When SrAgSeH (P4/nmm, tetragonal) is calculated with PET-MAD-S 1.6 (machine-learned potential), the ΔE<sub>f</sub> is -0.94 eV atom⁻¹.